C34H30N4O12 (space group P-1) by r2SCAN + spin-orbit coupling → valence-band spin splitting Δ_v 0.00 meV, spin-splitting parameter α of the valence band 0.00 eV Å, conduction-band spin splitting 0.00 meV, conduction-band spin-splitting constant α 0.00 eV Å
Br6CeMgRb (space group P-31c, trigonal) by r2SCAN+U → Ce magnetic moment 1.01 μB
AsLaPt (space group P6_3/mmc, hexagonal) by r2SCAN → Fermi-level density of states 0.20 per eV per atom
Fe2Se2Y5 (space group Cmcm, orthorhombic) by r2SCAN → cell volume per atom 23 Å3/atom
Au4In3MgSr2 (space group P-4m2, tetragonal) by r2SCAN → Sr-site V_zz 1.02 ×10²¹ V/m², η_Q(Sr) 0.24, unsigned quadrupole coupling constant (QCC) of Sr 7.53 MHz, frequency of the uppermost Sr NQR line 1.25 MHz, Mg-site V_zz 0.79 ×10²¹ V/m², η_Q(Mg) 0.00
GeRhTa (space group Pnma, orthorhombic) by r2SCAN → cell volume per atom 15 Å3/atom
C17H17N3O2 (space group Pc, monoclinic) by HSE06 → calculated minimum direct energy gap 3.11 eV, calculated E_gap with SO coupling 3.11 eV
Ca2SnSe4 (space group Pnma) by r2SCAN+rVV10 → E_f -1.5 eV per atom